Calculated properties

Within r2SCAN, hydrogen-occupied oxygen vacancy (one H) in a-In-Al-Zn-O, metal atomic ratio In:Al:Zn = 3:1:2 (E_F = E_CBM, μ referenced to ½O2 and ½H2) (remark: a learned potential made the glass; not checked against measurements; some of its traps are shallow in r2SCAN, and may ionise in a larger cell; at some sites another trap is over 1 eV lower) is found to have a standard deviation over sites of the formation energy (charge -1) of 0.63 eV.